| Formula | System | Method | Result |
|---|---|---|---|
| gaseous BH(tBu)2 | name: bis(tert-butyl)borane | ωB97M-V//ωB97X-D3(BJ) | change in cation energy upon geometry optimization from the neutral structure -0.70 eV |
| gaseous W(CO)5(SMe2) | name: pentacarbonyl(dimethyl sulfide)tungsten | ωB97M-V//ωB97X-D3(BJ) | change in cation energy upon geometry optimization from the neutral structure -0.21 eV; energy of the optimised anion (weakly bound fragments) relative to the anion at the neutral geometry -0.49 eV |
| gaseous Ni(vtms)(CO)3 | name: tricarbonyl(vinyltrimethylsilane)nickel | ωB97M-V//ωB97X-D3(BJ) | change in cation energy upon geometry optimization from the neutral structure -0.51 eV |
| gaseous ScPhCl2 | name: dichloro(phenyl)scandium | ωB97M-V//ωB97X-D3(BJ) | ΔE$_{relax}$ (cation, neutral geometry → rearranged cation geometry) -1.50 eV; change in anion energy upon optimization from the neutral structure (anion rearranges) -0.54 eV |